tetragonal HfO2 (P42/nmc) whose cation sites are 6.25% Y and 3.12% Ce and whose O sites are 1.56% vacant for charge compensation, zero pressure, one Hf29Y2CeO63 SQS; LDA (remark: not checked against measurements); mean optical permittivity: 5.23
P42/nmc tetragonal ZrO2:(Y,Cl), Y on 3.12% of cation sites, Cl on 1.56% of anion sites, zero pressure, one Zr31YO63Cl SQS; HSE06 (remark: not checked against measurements; the tetragonal cell is distorted, and is tetragonal only on average; the cell is held, and may deform if free); mean optical permittivity: 4.63
tetragonal P42/nmc HfO2 with Tb substituting 6.25% of the cation sites and charge-compensating vacancies on 1.56% of the O sites, zero pressure, one Hf30Tb2O63 SQS; r2SCAN+rVV10 (remark: not checked against measurements); mean optical permittivity: 4.73
(Al, P)-codoped t-Hf0.5Zr0.5O2 (P42/nmc) with dopants on 6.25% and 6.25% of cation sites, respectively, zero pressure, one Hf14Zr14Al2P2O64 SQS; LDA (remark: not checked against measurements; the tetragonal cell is distorted, and is tetragonal only on average); mean optical permittivity: 5.08